At the PET-OMAD-S (machine-learned potential) level, V₂MoPd in P4/mmm, No. 123 shows an elastic constant C44 of 70.92 GPa, a Poisson's ratio (Hill average) of 0.342, a longitudinal speed of sound in a polycrystal of 5.781 km/s, a transverse speed of sound in a polycrystal of 2.831 km/s and an elastic Debye temperature of 392.9 K.
At the DFT (PBEsol) level, Cd₅SSe₂Te₂ in Cm, No. 8 shows a bulk modulus of 49 GPa.
According to DFT-LDA, the La₂Co₂Ge₂N (010) surface in C2/m, No. 12 (7.9 Å film) (remark: doubtful: it includes the strain energy of another functional's geometry) has a surface energy of 1.64 J/m².
According to DFT (PBEsol), a neutral Ga antisite on the Zn site (GaZn) in LaZnGa₃ in I4mm, No. 107 (25-atom cell) has a density of states within about 0.4 eV of the Fermi level of 0.292 states/eV per atom.
At the PET-OMAD-S (machine-learned potential) level, Zn replacing Pd (ZnPd) in YPdAl₅ in P4/mmm, No. 123 (1 in 4) shows a substitution energy of 2.49 eV.
At the r2SCAN0 level, Hg₄SSe₃ in Pmm2, No. 25 shows a theoretical widest gap near the Fermi level of 0.821 eV and a theoretical gap between filled and empty levels of 0.821 eV.
According to r2SCAN meta-GGA, a neutral Pt antisite on the Sn site (PtSn) in Pt₅AlSn in P4/mmm, No. 123 (28-atom cell, from the pure elements) has a formation energy of 1.86 eV.
According to DFT (PBEsol), Sn substituting for In in Au2Zn2In in I4/mmm (1 in 5) has a density of states within about 0.4 eV of the Fermi level of 0.301 states/eV per atom.
According to HSE06 hybrid DFT, a neutral vacancy on the Rh sublattice (VRh) in YRhAuAg in Pmmm, No. 47 (32-atom cell) has a density of states within about 0.4 eV of the Fermi level of 0.270 states/eV per atom.
At the DFT-LDA level, TaWSi₄ in P4/mmm, No. 123 (remark: doubtful: it includes the strain energy of another functional's geometry) shows a formation energy of -0.46 eV per atom.
According to HSE06 hybrid DFT, the MgY₂Sc (110) surface in P4mm, No. 99 (12.4 Å film) has a work function of 3.14 eV.
At the MS-B86bl level, PdAl₂ in Fm3̄m, No. 225 shows a density of states within about 0.4 eV of the Fermi level of 0.378 states/eV per atom.
According to HSE06 hybrid DFT, Ca₂SeTe in P4/mmm, No. 123 has a theoretical widest gap near the Fermi level of 2.591 eV and a theoretical gap between filled and empty levels of 2.591 eV.
According to vdW-DF-C09, a sheet of KPb2C2O6F in P63/mmc (1 layer) has an ionization energy of 5.09 eV.
At the SevenNet-0 (machine-learned potential) level, Ta₂NbHfO₈ in Pmmm, No. 47 shows a volume of 12.3 Å³ per atom.
At the r2SCAN meta-GGA level, Ba₃PbV₂O₈ in Amm2, No. 38 shows a magnetic moment of 0.14 μB per atom.